According to HISS, interstitial H near the interface of amorphous SiO2 on amorphous InGaZnO4 (model 2) (0.4 Å into the amorphous SiO2 from interface 2, bonded to 1 O at charge +1, bonded to 1 Zn at charge -1) (remark: one site in one model; a metastable level in HSE06; the H stays a proton, with its electrons on the stack's own atoms; its depth differs with its charge; the same calculation in HSE06 missed its lab check) has an E(0/-1) − E_V, with E_V of amorphous InGaZnO₄ of 2.48 eV.